## PbSiC2 (R3m)
PET-OMAD-S (machine-learned potential) results
volume: 14.0 Å³/atom

## Pb$_{2}$HfTiO$_{6}$ (I4/m, no. 87)
SevenNet-0 (machine-learned potential) results
volume: 13.3 Å³/atom

## KBa$_{3}$ (P6$_{3}$/mmc, no. 194)
DFT-LDA results
volume: 56.4 Å³/atom

## Ru$_{3}$RhAl$_{4}$ (Im$\bar{3}$m, no. 229)
PET-MAD-S 1.6 (machine-learned potential) results
volume: 13.3 Å³/atom

## Co$_{2}$NiSi$_{6}$ (P$\bar{3}$m1, no. 164)
SevenNet-l3i5 (machine-learned potential) results
volume: 12.9 Å³/atom

## Ga2TeSe (P-6m2)
r2SCAN+D4 results
volume: 27.7 Å³/atom

## ZrSnHf$_{2}$Si$_{4}$O$_{16}$ (Immm, no. 71)
GGA-PBE results
volume: 10.4 Å³/atom

## ordered AlP$_{0.75}$As$_{0.25}$ (R3m, no. 160)
GGA-PBE results
volume: 21.5 Å³/atom